Simulation summary

WC-type NbN (P-6m2) by vdW-DF3-opt2 (remark: without LO-TO splitting) => highest zone-center phonon frequency 540 cm⁻¹